First-principles data

formula & symmetry & system & method & remark & energy of substitution [eV] \\
\hline
monoclinic Mg$_{2}$Zn$_{6}$S$_{7}$Se & Pm, no. 6 & phosphorus dopant on a sulfur site (site 1 of 7), substitution level 1/14 & r²SCAN & - & 2.68 \\
monoclinic InGa$_{4}$P$_{2}$Sb$_{3}$ & Cm, no. 8 & tin dopant on an antimony site (next to 2 Ga and 2 In), substitution level 1/9 & r²SCAN & - & 0.61 \\
B1 barium oxide & - & rubidium dopant on a barium site, substitution level 1/27 & PET-OMat-S (machine-learned potential) & - & 2.57 \\
BiRhF6 & R-3 & Pt substituting for Rh, 1 in 4 & HSE06 & - & 2.56 \\
ZrTiSeTe3 & Pm & Al substituting for Ti, 1 in 4 & HSE06+D3(BJ) & doubtful: it includes the strain energy of another functional's geometry & 1.71 \\
rhombohedral Ca$_{3}$Pd$_{8}$Au & R3m, no. 160 & zinc dopant on a gold site, substitution level 1/4 & r²SCAN+SOC & doubtful: it includes the strain energy of another functional's geometry & -0.04 \\
SnGe3 & P-1 & P substituting for Sn (next to 2 Ge and 2 Sn), 1 in 8 & HSE06 & doubtful: it includes the strain energy of another functional's geometry & 0.24 \\
trigonal Hf$_{3}$TiS$_{2}$Se$_{6}$ & P3m1, no. 156 & antimony dopant on a selenium site (site 4 of 6), substitution level 1/18 & optB88-vdW & doubtful: it includes the strain energy of another functional's geometry & 2.67 \\
trigonal TiWP$_{2}$ & P$\bar{3}$m1, no. 164 & molybdenum dopant on a tungsten site, substitution level 1/9 & GAM & doubtful: it relaxed to a cell whose proportions differ from the given one's by over 8% & -0.35 \\
ZrTiN2 & P4mm & C substituting for N (site 3 of 6), 1 in 24 & r²SCAN+SOC & - & 1.72 \\
Sr3Sn2O7 & Cmcm & Cu substituting for Sn, 1 in 4 & GGA-PBEsol & doubtful: the cell's symmetry or starting geometry may have kept it from a lower structure & 5.30 \\
tetragonal ScZrAl & I4mm, no. 107 & hafnium dopant on a zirconium site, substitution level 1/9 & HSE06 & - & 0.11 \\
trigonal Hg$_{5}$ZnS$_{6}$ & P3m1, no. 156 & silver dopant on a mercury site (site 2 of 5), substitution level 1/20 & GGA-PBEsol & - & 0.71 \\
trigonal Sr$_{3}$TaAl$_{2}$O$_{9}$ & P$\bar{3}$m1, no. 164 & barium dopant on a strontium site (site 2 of 2), substitution level 1/9 & r²SCAN+SOC & doubtful: it includes the strain energy of another functional's geometry & 0.55 \\
rhombohedral InCrO$_{2}$ & R$\bar{3}$m, no. 166 & mercury dopant on an indium site, substitution level 1/7 & HSE06 & - & 1.28 \\
monoclinic Ag$_{4}$Al$_{5}$ & C2/m, no. 12 & palladium dopant on a silver site (next to 5 Ag and 7 Al), substitution level 1/12 & OFR2 & doubtful: it includes the strain energy of another functional's geometry & -1.62 \\